Calculated properties

Calculations on the reaction B(C2H5)3(g) + H* → B(C2H5)2* + C2H6(g) (exchange with a surface group; the molecule's C atom bonds to the surface group's H atom, and the rest of the molecule stays on the surface) at a surface N adatom on H-covered AlN(0001)-2×2 with N adatoms (simulation cell of area 1.00 nm²) with transition-state theory on HSE06-D3(BJ)//r²SCAN+rVV10 (remark: not checked against measurements; a higher saddle may lie on the way) yield a log10 of the rate constant of crossing the barrier in s⁻¹ (from an intermediate, 1100 °C) of 9.0, a log10 of the rate constant of crossing the barrier in s⁻¹ (from an intermediate, 1350 °C) of 9.7 and a log10 of the rate constant of crossing the barrier in s⁻¹ (from an intermediate, 1600 °C) of 10.3.
Calculations on the reaction F* + H* → HF(g) (recombinative desorption) at an adatom and the nearest rest atom (Si-F and Ge-H) on otherwise clean Si(111)2×2 with adatoms (surface supercell of 1.54 nm²) with transition-state theory on HSE06-D3(BJ)//r²SCAN+rVV10 (remark: r2SCAN+rVV10 missed its lab check on barriers) yield a log10 of the rate constant of crossing the barrier in s⁻¹ (400 °C) of -5.5, a log10 of the rate constant of crossing the barrier in s⁻¹ (600 °C) of -1.2, a log10 of the rate constant of crossing the barrier in s⁻¹ (800 °C) of 1.6 and a log10 of the rate constant of crossing the barrier in s⁻¹ (1000 °C) of 3.5.
Calculations on the etch step (*O)3SiF + HF(g) + NH3(g) → (*O)2SiF2 + *OH + NH3(g) (HF breaking the Si-O back bond, with NH3 as the proton's relay; once the site has reacted with 1 HF) on dehydroxylated α-quartz SiO2(0001) with siloxane bridges (in-plane cell area of 1.44 nm²) with transition-state theory on RPBE//r²SCAN+rVV10 (remark: r2SCAN+rVV10 missed its lab check on barriers) yield a log10 of the rate constant of crossing the barrier in s⁻¹ (from the adsorbed state, 25 °C) of 3.4, a log10 of the rate constant of crossing the barrier in s⁻¹ (from the adsorbed state, 250 °C) of 6.6 and a log10 of the rate constant of crossing the barrier in s⁻¹ (from the adsorbed state, 600 °C) of 8.4.
With transition-state theory on rev-vdW-DF2//r²SCAN+rVV10, we obtain for the reaction OH* + H2O2 → OOH* + H2O (surface group's replacement) on hydroxylated In2O3 (bixbyite) (111), 3.4 bridging OH/nm^2 (surface supercell of 1.78 nm²) (remark: not checked against measurements; a higher saddle may lie on the way; the barrier may be largely the molecule's release from another site; the products lie above the transition state; the saddle may be that of another motion) a log10 of the rate constant of crossing the barrier in s⁻¹ (from the adsorbed state, 100 °C) of 7.9, a log10 of the rate constant of crossing the barrier in s⁻¹ (from the adsorbed state, 200 °C) of 9.1, a log10 of the rate constant of crossing the barrier in s⁻¹ (from the adsorbed state, 300 °C) of 9.8 and a log10 of the rate constant of crossing the barrier in s⁻¹ (from the adsorbed state, 400 °C) of 10.4.
Calculations on the reaction SnH2* → Sn* + H2(g) (elimination from an adsorbed fragment; the group's H leaves with one of its own H atoms) bridging neighbouring atoms of two dimers in one row (Ge and Ge) on otherwise clean Ge(001)-2×1 (2.56 nm² cell) with transition-state theory on rev-vdW-DF2//r²SCAN+rVV10 (remark: not checked against measurements; a state with two lone dangling bonds may have a lower, spin-polarized form; the surface rearranged as it relaxed) yield a log10 of the rate constant of crossing the barrier in s⁻¹ (300 °C) of 7.0, a log10 of the rate constant of crossing the barrier in s⁻¹ (400 °C) of 7.9 and a log10 of the rate constant of crossing the barrier in s⁻¹ (500 °C) of 8.6.
With transition-state theory on r²SCAN+rVV10, we obtain for the reaction O-H* + (O)2GaMe* → (O)3Ga* + CH4 (later ligand exchange; following O-H* + GaMe3 → O-GaMe2* + CH4 and then O-H* + O-GaMe2* → (O)2GaMe* + CH4; the grafted Ga is bonded to three O of the surface) on hydroxylated monoclinic-phase HfO2(001) at 7.6 bridging OH per nm² (simulation cell of area 1.06 nm²) (remark: this method missed its lab check on barriers; a higher saddle may lie on the way; may be largely strain) a log10 of the rate constant of crossing the barrier in s⁻¹ (100 °C) of -17.6, a log10 of the rate constant of crossing the barrier in s⁻¹ (200 °C) of -11.2, a log10 of the rate constant of crossing the barrier in s⁻¹ (300 °C) of -7.0 and a log10 of the rate constant of crossing the barrier in s⁻¹ (400 °C) of -4.0.
Calculations on the reaction Te (adatom) + Sb (top layer) → Te (top layer) + Sb (adatom) (an adatom's exchange into the top layer) on clean GaSb(110) (1.58 nm² cell) with transition-state theory on RPBE//r²SCAN+rVV10 (remark: not checked against measurements) yield a log10 of the rate constant of crossing the barrier in s⁻¹ (400 °C) of 7.4, a log10 of the rate constant of crossing the barrier in s⁻¹ (550 °C) of 8.4 and a log10 of the rate constant of crossing the barrier in s⁻¹ (700 °C) of 9.1.
With transition-state theory on r²SCAN+rVV10, we obtain for the reaction I* + H* → HI(g) (recombinative desorption) at two bonded surface atoms (Ge-I and Sn-H) on otherwise hydrogen-covered germanium (110) surface (surface supercell of 1.36 nm²) (remark: this method missed its lab check on barriers; the products lie above the transition state) a log10 of the rate constant of crossing the barrier in s⁻¹ (300 °C) of -0.7, a log10 of the rate constant of crossing the barrier in s⁻¹ (400 °C) of 1.3 and a log10 of the rate constant of crossing the barrier in s⁻¹ (500 °C) of 2.9.
With transition-state theory on r²SCAN+rVV10, we obtain for the reaction C2H5* + H* → C2H6(g) (recombinative desorption) at two neighbouring top atoms (N-C2H5 and N-H) on H/InN(000-1), with the reaction site excluded from the H coverage (H coverage of 3/4 monolayer, surface supercell of 1.30 nm²) (remark: this method missed its lab check on barriers; a spin crossing wasn't calculated; its electronic state is in doubt) a log10 of the rate constant of crossing the barrier in s⁻¹ (400 °C) of -11.2, a log10 of the rate constant of crossing the barrier in s⁻¹ (550 °C) of -6.3 and a log10 of the rate constant of crossing the barrier in s⁻¹ (700 °C) of -2.9.
Calculations on the reaction N-SiH2Me* + NH3 → N-SiHMe(NH2)* + H2 (co-reactant's ligand exchange; following N-H* + SiH3Me → N-SiH2Me* + H2; the grafted Si is bonded to one NH of the surface) on β-Si3N4(0001) terminated with 6.0 NH2 and 6.0 NH groups per nm² (simulation cell of area 1.50 nm²) with transition-state theory on HSE06-D3(BJ)//r²SCAN+rVV10 with a ωB97M-V cluster correction (remark: r2SCAN+rVV10 missed its lab check on barriers) yield a log10 of the rate constant of crossing the barrier in s⁻¹ (from the adsorbed state, 300 °C) of -2.9 and a log10 of the rate constant of crossing the barrier in s⁻¹ (from the adsorbed state, 400 °C) of -0.8.
With transition-state theory on HSE06-D3(BJ)//r²SCAN+rVV10, we obtain for the reaction Ga(CH3)2* + H* → GaCH3* + CH4(g) (elimination from an adsorbed fragment; the group's CH3 leaves with the other site's H, and its Ga atom bonds to that site) at the two atoms of one dimer (Si-Ga(CH3)2 and Si-H) on otherwise saturated H/Si(001)-(2×1) surface (simulation cell of area 2.36 nm²) (remark: not checked against measurements) a log10 of the rate constant of crossing the barrier in s⁻¹ (400 °C) of -2.1, a log10 of the rate constant of crossing the barrier in s⁻¹ (600 °C) of 1.3, a log10 of the rate constant of crossing the barrier in s⁻¹ (800 °C) of 3.4 and a log10 of the rate constant of crossing the barrier in s⁻¹ (1000 °C) of 4.9.
Calculations on the reaction ZnEt* → Zn* + Et* (further dissociation; following ZnEt2 → ZnEt* + Et*; the grafted Zn is bonded to one O of the surface) on pristine wurtzite ZnO(10-10) (surface supercell of 1.34 nm²) with transition-state theory on RPBE//r²SCAN+rVV10 (remark: not checked against measurements; a lower path may exist) yield a log10 of the rate constant of crossing the barrier in s⁻¹ (100 °C) of -12.9, a log10 of the rate constant of crossing the barrier in s⁻¹ (200 °C) of -7.5, a log10 of the rate constant of crossing the barrier in s⁻¹ (300 °C) of -4.0 and a log10 of the rate constant of crossing the barrier in s⁻¹ (400 °C) of -1.5.
With transition-state theory on rev-vdW-DF2//r²SCAN+rVV10, we obtain for the etch step *GaCl2 + Cl2(g) → *GaCl2-Cl + Cl (on 1 As), where Cl is shared with Ga (Cl2 splitting its Cl-Cl bond; once the site has reacted with 2 Cl2) on adsorbate-free GaAs(110) (in-plane cell area of 1.35 nm²) (remark: not checked against measurements; a barrierless path may exist; a higher saddle may lie on the way; a lower path may exist; the molecule first splits at other atoms; the saddle covers only a later part of the step) a log10 of the rate constant of crossing the barrier in s⁻¹ (from the start of the path, 25 °C) of 8.8, a log10 of the rate constant of crossing the barrier in s⁻¹ (from the start of the path, 250 °C) of 10.5 and a log10 of the rate constant of crossing the barrier in s⁻¹ (from the start of the path, 600 °C) of 11.3.
Calculations on the reaction O-H* + SbCl3 → O-SbCl2* + HCl (first ligand exchange) on hydroxylated α-Al2O3(0001), with 15.3 bridging OH per nm² (1.37 nm² cell) with transition-state theory on r²SCAN+rVV10 (remark: this method missed its lab check on barriers; a higher saddle may lie on the way) yield a log10 of the rate constant of crossing the barrier in s⁻¹ (from the adsorbed state, 400 °C) of 7.1.
With transition-state theory on HSE06-D3(BJ)//r²SCAN+rVV10, we obtain for the reaction O-H* + O-TaCl4* → (O)2TaCl3* + HCl (later ligand exchange; following O-H* + TaCl5 → O-TaCl4* + HCl; the grafted Ta is bonded to one O of the surface; one surface proton has also moved) on non-crystalline Ta2O5 with 4.7 surface OH per nm² (surface supercell of 1.27 nm²) (remark: r2SCAN+rVV10 missed its lab check on barriers; may be largely strain; one patch of a glass that a learned potential made) a log10 of the rate constant of crossing the barrier in s⁻¹ (100 °C) of 2.4, a log10 of the rate constant of crossing the barrier in s⁻¹ (200 °C) of 4.5, a log10 of the rate constant of crossing the barrier in s⁻¹ (300 °C) of 5.9 and a log10 of the rate constant of crossing the barrier in s⁻¹ (400 °C) of 6.8.
Calculations on the reaction Mg (adatom) + Al (top layer) → Mg (top layer) + Al (adatom) (an adatom's exchange into the top layer) on clean (110)-oriented AlAs surface (surface supercell of 1.36 nm²) with transition-state theory on r²SCAN+rVV10 (remark: not checked against measurements) yield a log10 of the rate constant of crossing the barrier in s⁻¹ (400 °C) of 2.1, a log10 of the rate constant of crossing the barrier in s⁻¹ (550 °C) of 4.2 and a log10 of the rate constant of crossing the barrier in s⁻¹ (700 °C) of 5.6.